First-principles data

Q: What does HSE06 give for the (11-20) surface of CdZn2S3 (R3m) (7.8 Å film)?
A: The electron affinity is 3.50 eV.

Task: estimate the HISS result for a (001)-oriented slab of GaHg₂CsSe₄ (~9 Å thick, indexed on the ordered crystal's axes).
Answer: electron affinity 3.48 eV

Q: What does r2SCAN give for the (010) surface of Cs2AuCdO (P21/m) (4.9 Å film)?
A: The electron affinity is 1.53 eV.

Q: What does LDA give for a freestanding sheet of SbTeCl (remark: doubtful)?
A: The electron affinity is 4.35 eV.

Q: What does rVV10 give for a sheet of CaSb2F12 (P-1) (2 layers)?
A: The electron affinity is 6.30 eV.

Task: estimate the r2SCAN result for a freestanding sheet of monoclinic rhodium tribromide (C2/m) (4L).
Answer: electron affinity 4.73 eV

Task: estimate the PBEsol+SOC result for a (110)-oriented zinc-blende aluminum arsenide surface (F4̄3m) (10.0 Å thick layer).
Answer: electron affinity 4.57 eV
Measurements on AlAs (F-43m) find an electron affinity of 3.5 eV (approximate value).

Task: estimate the HSEsol result for a (0001) film of Gd2O3 (about 12 Å thick, with Se for the outermost O).
Answer: electron affinity 5.33 eV

Q: What does r2SCAN give for a (110)-oriented tetragonal Ga₂SiSe surface (I4̄2d) (6.0 Å thick layer)?
A: The electron affinity is 4.79 eV.

Q: What does HSE06 give for a neutral gallium vacancy in a sheet of GaRhSe₃ (supercell of 20 atoms) (remark: doubtful)?
A: The electron affinity is 5.95 eV.

Task: estimate the HSE06 result for a freestanding sheet of orthorhombic platinum(IV) sulfide (Pbca) (4L).
Answer: electron affinity 3.60 eV

Q: What does LDA give for a sheet of CdAlCl4 (P-1) (1 layer)?
A: The electron affinity is 3.77 eV.

Q: What does LDA give for the (110) facet of monoclinic potassium tetrafluoropalladate(II) (C2/m) (10.0 Å thick layer)?
A: The electron affinity is 2.82 eV.

Task: estimate the optPBE-vdW result for a (010)-oriented orthorhombic Ti₂N₂S surface (Cmc2₁) (5.9 Å thick layer).
Answer: electron affinity 4.11 eV

Task: estimate the PBEsol result for the (110) surface of Cs3BAs2 (C2/c) (20.2 Å film).
Answer: electron affinity 1.25 eV

Q: What does LDA give for a sheet of InAlSe3 (R3m) (1 layer) (remark: doubtful)?
A: The electron affinity is 5.28 eV.

Task: estimate the r2SCAN+D3(BJ)-ATM result for a (110)-oriented monoclinic Bi₂Ba₅O₂ surface (C2/m) (10.3 Å thick layer).
Answer: electron affinity 2.57 eV

Q: What does TASK give for a neutral Se-on-Br antisite in a sheet of PtSe2Br2 (20-atom cell) (remark: doubtful)?
A: The electron affinity is 5.62 eV.

Q: What does MS1 give for a (001)-oriented orthorhombic indium dibromide surface (Pnna) (5.2 Å thick layer)?
A: The electron affinity is 3.37 eV.

Q: What does LDA give for a (010)-oriented orthorhombic Hg₄CdSSe₄ surface (Imm2) (4.3 Å thick layer)?
A: The electron affinity is 4.09 eV.

Task: estimate the vdW-DF3-opt2 result for a neutral tellurium vacancy in a sheet of Ga₂TeSe (supercell of 32 atoms).
Answer: electron affinity 4.43 eV

Q: What does PBEsol give for a (010)-oriented monoclinic ZnCdS₂ surface (Cm) (9.8 Å thick layer)?
A: The electron affinity is 4.10 eV.

Task: estimate the vdW-DF3-opt2 result for a (100)-oriented monoclinic Zr₂HfCa₃N₆ surface (C2/m) (21.1 Å thick layer).
Answer: electron affinity 3.16 eV

Task: estimate the HSE06 result for the (010) facet of rhodium sesquioxide(II) (10.3 Å thick layer).
Answer: electron affinity 5.25 eV